Calculated properties

rhombohedral BaPbBr [R-3m] was studied in AM05 (remark: doubtful: it includes the strain energy of another functional's geometry), where its formation enthalpy equals -1.32 eV/atom.
Zr2PtCo3Si4 [P-4m2] was studied in MS0 (remark: doubtful: it includes the strain energy of another functional's geometry), where its formation enthalpy equals -0.76 eV/atom.
Within PBEsol, orthorhombic PbSn2S2Te [Cmc21] is found to have a formation enthalpy of -0.37 eV/atom.
Within r2SCAN, monoclinic ordered YSn0.5Ge0.5 [C2/m] (2:2 superlattice) is found to have a formation enthalpy of -0.92 eV/atom.
Within PBEsol, orthorhombic Rb2Pt3Se4 [Fmmm] is found to have a formation enthalpy of -0.65 eV/atom.
Within vdW-DF-cx, tetragonal ScPtPdZn [I-4m2] (remark: doubtful: it includes the strain energy of another functional's geometry) is found to have a formation enthalpy of -0.98 eV/atom.
Within r2SCAN, monoclinic Ba2SrMgS4 [P2/m] is found to have a formation enthalpy of -2.12 eV/atom.
Within BLYP, Mo6MgCd [Pm-3] (1 + 1 superlattice) (remark: doubtful: it includes the strain energy of another functional's geometry) is found to have a formation enthalpy of 0.29 eV/atom.
triclinic ordered Nb2Se1.5S1.5 [P-1] (2:2 superlattice) was studied in PET-MAD-S 1.6 (machine-learned potential), where its formation enthalpy equals -1.16 eV/atom.
monoclinic Ta2Al3 [C2/m] was studied in AM05 (remark: doubtful: it includes the strain energy of another functional's geometry), where its formation enthalpy equals -0.22 eV/atom. Measurements on Ta2Al3 (phase not stated) find a formation enthalpy of -94.6 kJ/mol (298 K, Knudsen effusion mass spectrometry).
trigonal Au3CuIn [P3m1] was studied in HSE06 (remark: doubtful: it includes the strain energy of another functional's geometry), where its formation enthalpy equals -0.03 eV/atom.
UPS [P4/nmm] was studied in PET-OMat-S (machine-learned potential), where its formation enthalpy equals -1.20 eV/atom.